DFT results

Sc2ZrIr9 in P4/mmm was studied in r2SCAN, where its real dielectric function ε_1(633 nm) equals -6.4 and its ε_2 at 633 nm equals 28.
Within r2SCAN, Sr3Pd2Sn3 in No. 63 is found to have a real dielectric function ε_1(633 nm) of 0.04 and an ε_2 at 633 nm of 15.
SrMgAgIn2 in No. 44 was studied in r2SCAN, where its real dielectric function ε_1(633 nm) equals -2.4 and its ε_2 at 633 nm equals 19.
Mg3RhAl3Ge2 in No. 189 was studied in r2SCAN, where its real dielectric function ε_1(633 nm) equals 6.6 and its ε_2 at 633 nm equals 23.
Within r2SCAN, Pd3Se in No. 63 is found to have a real dielectric function ε_1(633 nm) of -4.9 and an ε_2 at 633 nm of 14.
AmTc2O8 in No. 164 was studied in r2SCAN+rVV10, where its real dielectric function ε_1(633 nm) equals 4.3 and its ε_2 at 633 nm equals 0.47.
Ru2CrAl in No. 123 was studied in r2SCAN, where its real dielectric function ε_1(633 nm) equals -0.62 and its ε_2 at 633 nm equals 32.
Within r2SCAN, MoPdPt14 in No. 123 is found to have a real dielectric function ε_1(633 nm) of -25 and an ε_2 at 633 nm of 26.
Dy2ReC2 in No. 62 was studied in r2SCAN, where its real dielectric function ε_1(633 nm) equals 5.5 and its ε_2 at 633 nm equals 14.
Within r2SCAN, BaMg2Pd2Ga2 in No. 166 is found to have a real dielectric function ε_1(633 nm) of -6.7 and an ε_2 at 633 nm of 7.4.
Within r2SCAN, Ti2TaAl3 in No. 65 is found to have a real dielectric function ε_1(633 nm) of -0.76 and an ε_2 at 633 nm of 17.
MoIr2Pt in No. 40 was studied in r2SCAN, where its real dielectric function ε_1(633 nm) equals 13 and its ε_2 at 633 nm equals 40.
Zr5InPb3 in P63/mcm was studied in r2SCAN, where its real dielectric function ε_1(633 nm) equals 3.0 and its ε_2 at 633 nm equals 20.
Within r2SCAN, CrMnRhZn in F-43m is found to have a real dielectric function ε_1(633 nm) of -0.87 and an ε_2 at 633 nm of 18.
Pd3Se4 in No. 227 was studied in r2SCAN, where its real dielectric function ε_1(633 nm) equals -6.0 and its ε_2 at 633 nm equals 21.
Hf4C2TeS in No. 187 was studied in r2SCAN, where its real dielectric function ε_1(633 nm) equals -2.4 and its ε_2 at 633 nm equals 14.
Au3Sn2Sb in C2/c was studied in r2SCAN, where its real dielectric function ε_1(633 nm) equals -11 and its ε_2 at 633 nm equals 21.
Ca2La4As3N2 in No. 139 was studied in r2SCAN+rVV10, where its real dielectric function ε_1(633 nm) equals 9.9 and its ε_2 at 633 nm equals 5.3.
ZnGa2 in I4/mmm was studied in r2SCAN, where its real dielectric function ε_1(633 nm) equals -57 and its ε_2 at 633 nm equals 19.
Within r2SCAN, Zn2Ga5Sn in Immm is found to have a real dielectric function ε_1(633 nm) of -48 and an ε_2 at 633 nm of 31.
NdRu2P2 in No. 139 was studied in r2SCAN, where its real dielectric function ε_1(633 nm) equals 5.5 and its ε_2 at 633 nm equals 11.
Sr2Pd6AuSb in No. 12 was studied in r2SCAN, where its real dielectric function ε_1(633 nm) equals -2.3 and its ε_2 at 633 nm equals 20.
Within r2SCAN, LaMg2AuGa in No. 107 is found to have a real dielectric function ε_1(633 nm) of -9.3 and an ε_2 at 633 nm of 19.
Mg2Pd3In3 in P63/mcm was studied in r2SCAN, where its real dielectric function ε_1(633 nm) equals -20 and its ε_2 at 633 nm equals 28.
Within r2SCAN, Mg5Ga2Al in No. 194 is found to have a real dielectric function ε_1(633 nm) of -13 and an ε_2 at 633 nm of 49.
La4RhGe in No. 15 was studied in r2SCAN, where its real dielectric function ε_1(633 nm) equals -0.38 and its ε_2 at 633 nm equals 21.
Cu2BeGeSe4 in No. 121 was studied in r2SCAN, where its real dielectric function ε_1(633 nm) equals 8.0 and its ε_2 at 633 nm equals 3.6.
Within r2SCAN, Ba2Ag3Zn4Sn in P-4m2 is found to have a real dielectric function ε_1(633 nm) of -13 and an ε_2 at 633 nm of 20.
CuSe in F-43m was studied in r2SCAN, where its real dielectric function ε_1(633 nm) equals -5.7 and its ε_2 at 633 nm equals 1.3.
WPd6Zn in No. 123 was studied in r2SCAN, where its real dielectric function ε_1(633 nm) equals 5.8 and its ε_2 at 633 nm equals 40.
Hf6CuIn2 in No. 189 was studied in r2SCAN, where its real dielectric function ε_1(633 nm) equals 1.6 and its ε_2 at 633 nm equals 25.
Ta5Nb6Pt in No. 71 was studied in r2SCAN, where its real dielectric function ε_1(633 nm) equals -7.3 and its ε_2 at 633 nm equals 23.